We ran PET-OMat-S (machine-learned potential) on a neutral Sc<sub>Ge</sub> center in Sc<sub>5</sub>Ge<sub>2</sub>Te<sub>2</sub> [Cmce] (36-atom cell, from the pure elements) and found that its defect formation energy is 3.56 eV.
When a neutral Pd<sub>Ag</sub> center in PdAu<sub>9</sub>Ag<sub>2</sub> [P4/mmm] (24-atom cell, from the pure elements) is calculated with LDA (remark: doubtful: it includes the strain energy of another functional's geometry), the defect formation energy is 0.01 eV.
We ran r2SCAN+SOC on a neutral Ge-on-Al antisite in Y3PtAl3Ge2 [P-62m] (27-atom cell, from the pure elements) (remark: doubtful: it includes the strain energy of another functional's geometry) and found that its defect formation energy is 0.78 eV.
When a neutral v<sub>Mg</sub> center (10-fold site) in BaMg<sub>8</sub>Al<sub>4</sub> [I4/mmm] (52-atom cell, from the pure elements) is calculated with r2SCAN (remark: doubtful), the defect formation energy is 0.93 eV.
We ran MACE-MPA-0 (machine-learned potential) on a neutral Zn<sub>i</sub> center in Y<sub>2</sub>NiZn<sub>7</sub> [P-4m2] (30-atom cell, from the pure elements) and found that its defect formation energy is 0.23 eV.
We ran r2SCAN+D3(BJ) on a neutral Ar<sub>i</sub> center in CsMg<sub>2</sub>Zn<sub>2</sub>As<sub>3</sub> [P-4m2] (32-atom cell, from the pure elements) and found that its defect formation energy is 2.66 eV.
When a neutral v<sub>Se</sub> center (site 1 of 3) in HfPt<sub>2</sub>S<sub>3</sub>Se<sub>3</sub> [P3m1] (36-atom cell, from the pure elements) is calculated with LDA (remark: doubtful: it includes the strain energy of another functional's geometry), the defect formation energy is 2.19 eV.
When a neutral Li<sub>i</sub> center in ScInAl<sub>2</sub>N<sub>4</sub> [P3m1] (32-atom cell, from the pure elements) is calculated with TPSS (remark: doubtful: it includes the strain energy of another functional's geometry), the defect formation energy is 1.20 eV.
We ran BEEF-vdW on a neutral v<sub>Pt</sub> center (7-fold site) in Ca<sub>3</sub>Pt<sub>7</sub>Al<sub>2</sub> [C2/m] (36-atom cell, from the pure elements) (remark: doubtful: it includes the strain energy of another functional's geometry) and found that its defect formation energy is 2.04 eV.
When a neutral Ga<sub>Ir</sub> center in BaIrPtGa<sub>2</sub> [P4/nmm] (30-atom cell, from the pure elements) is calculated with PBEsol, the defect formation energy is 0.44 eV.
We ran LAK on a neutral Ge vacancy in Sn2GeSi [I-42d] (32-atom cell, from the pure elements) (remark: doubtful: it includes the strain energy of another functional's geometry) and found that its defect formation energy is 1.80 eV.
When a neutral Pd vacancy (next to 9 Pd and 3 Ti) in Ti2Pd5 [P-1] (28-atom cell, Pd-rich) is calculated with PET-MAD-S 1.6 (machine-learned potential), the defect formation energy is 1.87 eV.
When a neutral Cd-on-Hg antisite in Cd3Hg2Te5 [Cm] (30-atom cell, from the pure elements) is calculated with HSE06, the defect formation energy is -0.64 eV.
When a neutral Zn-on-Ir antisite (next to 4 Ir, 6 Ti and 2 Zn) in Ti5Ir6Zn [C2/m] (24-atom cell, from the pure elements) is calculated with SevenNet-l3i5 (machine-learned potential), the defect formation energy is 1.37 eV.
We ran rVV10 on a neutral missing Cl atom (site 3 of 3) in ordered RuCl₂.₅I₀.₅ [Amm2] (32-atom cell, μ_i = μ_i(pure element)) and found that its defect formation energy is 2.57 eV.
We ran HSE06 on a neutral Se vacancy (site 2 of 4) in a sheet of Hf3TiSe8 (36-atom cell, from the pure elements) (remark: doubtful: it includes the strain energy of another functional's geometry) and found that its defect formation energy is 2.33 eV.
We ran LDA on a neutral Sn interstitial in Cd2SnO4 [Pbam] (28-atom cell, from the pure elements) (remark: doubtful: it includes the strain energy of another functional's geometry) and found that its defect formation energy is 4.12 eV.
When a neutral Zn<sub>Y</sub> center (14-fold site) in Y<sub>5</sub>Zn<sub>2</sub>Bi [I4/mcm] (32-atom cell, from the pure elements) is calculated with HSE06 (remark: doubtful: it includes the strain energy of another functional's geometry), the defect formation energy is 0.23 eV.
We ran MACE-MPA-0 (machine-learned potential) on a neutral v<sub>H</sub> center in Li<sub>4</sub>RuH<sub>6</sub> [R-3c] (44-atom cell, from the pure elements) and found that its defect formation energy is 1.43 eV.
When a neutral v<sub>P</sub> center (site 1 of 5) in Ga<sub>3</sub>Al<sub>3</sub>P<sub>5</sub>Sb [P3m1] (36-atom cell, from the pure elements) is calculated with MS-B86bl (remark: doubtful: it includes the strain energy of another functional's geometry), the defect formation energy is 4.11 eV.
When a neutral Al vacancy (8-fold site) in Ru3CoAl4 [P4/mmm] (32-atom cell, from the pure elements) is calculated with PET-MAD-S 1.6 (machine-learned potential), the defect formation energy is 4.63 eV.
When a neutral B<sub>P</sub> center in B<sub>2</sub>NP [P-4m2] (64-atom cell, from the pure elements) is calculated with PBEsol, the defect formation energy is 0.99 eV.
When a neutral H<sub>i</sub> center in VCo<sub>8</sub> [I4/mmm] (27-atom cell, V-rich) is calculated with r2SCAN (remark: doubtful), the defect formation energy is 0.26 eV.
When a neutral v<sub>Te</sub> center (site 6 of 6) in Hg<sub>5</sub>ZnTe<sub>6</sub> [P3m1] (48-atom cell, from the pure elements) is calculated with LDA (remark: doubtful: it includes the strain energy of another functional's geometry), the defect formation energy is 1.97 eV.
When a neutral La<sub>i</sub> center in La<sub>2</sub>RuAgC [P4/mmm] (30-atom cell, from the pure elements) is calculated with r2SCAN+SOC (remark: doubtful: it includes the strain energy of another functional's geometry), the defect formation energy is 4.18 eV.
We ran PBEsol on a neutral As<sub>P</sub> center in Rb<sub>2</sub>AsP<sub>2</sub> [Fmmm] (50-atom cell, from the pure elements) and found that its defect formation energy is 0.11 eV.
When a neutral Mg<sub>Co</sub> center in MgRhCoSi [F-43m] (32-atom cell, from the pure elements) is calculated with LDA (remark: doubtful: it includes the strain energy of another functional's geometry), the defect formation energy is 1.36 eV.
We ran MACE-MPA-0 (machine-learned potential) on a neutral v<sub>Se</sub> center (site 2 of 2) in a sheet of Zr<sub>3</sub>S<sub>2</sub>Se<sub>4</sub> (27-atom cell, from the pure elements) and found that its defect formation energy is 2.15 eV.
When a neutral v<sub>Sc</sub> center in ScPdIn<sub>5</sub> [P4/mmm] (28-atom cell, from the pure elements) is calculated with PBEsol (remark: doubtful), the defect formation energy is 1.26 eV.
We ran MACE-MPA-0 (machine-learned potential) on a neutral Al<sub>Ge</sub> center in Ca<sub>3</sub>ZnAl<sub>3</sub>Ge<sub>2</sub> [P-62m] (27-atom cell, from the pure elements) and found that its defect formation energy is 0.99 eV.
When a neutral Pd<sub>Zr</sub> center (13-fold site) in Zr<sub>4</sub>PdAg [P4/mmm] (24-atom cell, from the pure elements) is calculated with optB88-vdW (remark: doubtful: it includes the strain energy of another functional's geometry), the defect formation energy is 0.40 eV.
We ran HSE06 on a neutral Ga<sub>i</sub> center in MgZn<sub>6</sub>Ga<sub>2</sub> [Immm] (27-atom cell, from the pure elements) (remark: doubtful: it includes the strain energy of another functional's geometry) and found that its defect formation energy is 0.85 eV.